DFT results

Calculations on SbVBr$_{8}$ (space group P2) (-4.5% (010) biaxial strain) with GW (G0W0 from PBE) (remark: doubtful: the step to a band edge, which was taken from another method's bands, may not hold here) yield a computed smallest direct gap of 1.085 eV.